{"compound": "HfNiGa", "space_group": "P-62m", "method": "WC", "calculated band-gap energy [eV]": 0.00}